Calculated properties

Calculations on monoclinic BaCuBSe$_{3}$ (C2/m, no. 12) (under 6 GPa pressure) with PBEsol yield a lowest optical phonon at the zone centre (negative if imaginary) of -50.53 cm⁻¹.